DFT results

We ran optB88-vdW//rev-vdW-DF2 on the elementary step CH$_3$C* + * → CH$_2$C* + H* on Ru(10$\bar{1}$1) (remark: not checked against measurements) and found that its ΔE of reaction with adsorbates at infinite separation is 0.12 eV.